First-principles data

Q: What does r2SCAN-D4//PBE0-D3(BJ) give for the gas-phase reaction Ni(tmeda)Cl2 → Ni(CH3N(CH2)CH2CH2N(CH3)CH3)Cl + HCl (tmeda: tetramethylethylenediamine) (remark: not checked against measurements; a ground state's spin is unsure)?
A: The reaction enthalpy at 298 K is 230.5 kJ/mol.

Q: What does DFT-r2SCAN give for Cu_i in hafnium dioxide (Pca21, #29) (remark: this charge state isn't settled)?
A: The distance from the Cu atom to its nearest neighbour, O (charge -3) is 2.00 Å.

Q: What does RPBE give for Rh_Co in alpha-cobalt (remark: this method missed its lab check)?
A: The change in formation energy at a hydrostatic volume change of -1.5% is 84 meV, the change in formation energy at a hydrostatic volume change of +1.5% is -80 meV, the change in formation energy at -2% biaxial strain in the (001) plane is 186 meV, the change in formation energy at +2% biaxial strain in the (001) plane is -161 meV, the change in formation energy at -1% strain under uniaxial stress along [100] is 26 meV and the change in formation energy at +1% strain under uniaxial stress along [100] is -24 meV.

Q: What does DFT-r2SCAN give for Rh (Fm-3m) (remark: not checked against measurements)?
A: The electron-phonon coupling constant λ is 0.413, the transport electron-phonon coupling constant λ_tr is 0.442 and the logarithmic average phonon energy ω_log is 21.2 meV.
Experimentally, it has an electron–phonon coupling constant of 0.27 (empirical, from tunnelling, Tc and specific heat).

Task: estimate the LAK on r2SCAN geometries result for an H atom (of a hydroxyl; nearest O at 0.974 and 2.27 Å; its O has In at 2.23 Å (which has 5 O), In at 2.28 Å (6 O), In at 2.52 Å (6 O)) at interstitial H (charge +1; as a hydroxyl; nearest metals In at 2.4 Å, In at 2.6 Å, Ga at 2.9 Å, In at 3.0 Å and Ga at 3.1 Å) in InGaZnO4 with an amorphous structure (remark: such values missed their lab check, which had only other elements; a learned potential made the glass).
Answer: quadrupole coupling C_Q of ²H 0.276 MHz and field-gradient asymmetry η 0.08

Q: What does LAK + Boltzmann transport with a constant mean free path give for HfSb2 (P4/nmm) (r2SCAN structure) (remark: not checked against measurements)?
A: The transverse orbital magnetoresistance Δρ/ρ (averaged over three axes, with field times mean free path at 100 T nm) is 1.8 %, the transverse orbital magnetoresistance Δρ/ρ (averaged over three axes, with field times mean free path at 1000 T nm) is 58 %, the longitudinal orbital magnetoresistance Δρ/ρ (averaged over three axes, with field times mean free path at 100 T nm) is 0.62 % and the longitudinal orbital magnetoresistance Δρ/ρ (averaged over three axes, with field times mean free path at 1000 T nm) is 8.8 %.

Q: What does HSE06 ΔSCF on r2SCAN+rVV10 geometries give for an Al atom (bonded to C, and to O of the surface) of intact adsorbed AlMe on OH-terminated α-cristobalite SiO2(101) bearing 4.9 single Si–OH groups per square nanometer (coverage 0.61 × 10¹⁴ cm⁻²) (remark: not checked against measurements)?
A: The core-level Al 2p3/2 binding-energy shift (relative to Al bonded to C in gaseous AlMe) is -2.24 eV.

Q: What does B2GP-PLYP-D3(BJ)//ωB97X-D3(BJ) give for the gas-phase dissociative electron attachment e⁻ + InMe2(OMe) → InMe2 + OCH3⁻ (remark: not checked against measurements)?
A: The thermochemical threshold energy at 0 K is 1.90 eV.